Computed values

low-density amorphous structure of InGaZnO4 at 5.24 grams per cubic centimetre, Ga atom (neighbours O at 1.83, 1.84 and 1.85 Å; H at 1.52 Å; nearest metal Ga at 2.97 Å; 1.52 Å from the defect) at an O vacancy holding one H (charge -1; as H on metal; the missing O was bonded to 1 In, 2 Ga and 1 Zn; nearest metals Zn at 1.6 Å, In at 2.0 Å, Ga at 2.3 Å, In at 3.2 Å and Ga at 3.4 Å)
functional: HSE06 on r2SCAN geometries
remark: such values missed their lab check; a learned potential made the glass; it may ionize in a larger cell; metals trap two of the electrons, and in HSE06 such forms are almost never as stable as charge +1
quadrupole coupling C_Q of ⁷¹Ga: -22.1 MHz
field-gradient asymmetry η: 0.56

Ga2O3 in the amorphous state, Ga atom (bonded to 5 O at 1.88 to 2.17 Å), defect-free, melt-quenched sample 3
functional: r²SCAN
remark: such values missed their lab check; a learned potential made the glass
quadrupole coupling C_Q of ⁷¹Ga: 13.8 MHz
field-gradient asymmetry η: 0.07

a-InGaO (In:Ga = 1:2), Ga atom (bonded to 6 O; 3.50 Å from the defect) at an O vacancy (charge +2; the missing O was bonded to 1 In and 2 Ga; nearest metals Ga at 1.8 Å, Ga at 2.2 Å, In at 2.7 Å, Ga at 3.5 Å and Ga at 3.5 Å)
functional: LAK on r2SCAN geometries
remark: such values missed their lab check; a learned potential made the glass; includes a lasting rearrangement of the glass
quadrupole coupling C_Q of ⁷¹Ga: -24.1 MHz

a-In–Ga–Zn–O with cation ratio In:Ga:Zn = 1:2:1, Ga atom (bonded to 4 O at 1.83 to 1.88 Å) (the lower in coupling of 2 such), defect-free, melt-quenched sample 2
functional: r2SCAN with semicore states
remark: such values missed their lab check; a learned potential made the glass
quadrupole coupling C_Q of ⁷¹Ga: 7.9 MHz